Simulation summary

| compound | system | method | remark | molecular E_ads, negative for exothermic adsorption [eV] |
|---|---|---|---|---|
| amorphous SiO2 surface with an OH density of 4.1 nm⁻² | tetrakis(tert-butoxo)hafnium adsorbed on a full inhibitor layer of bis(dimethylamino)dimethylsilane (bound by SiMe2(NMe2)2 + H* → SiC4H12N* + C2H7N; 2.1 per nm²), 1.45 nm² cell | rev-vdW-DF2//r2SCAN+rVV10 | not checked against measurements; crowded by its periodic images; one patch of a glass that a learned potential made; the slab has a lower form | -0.86 |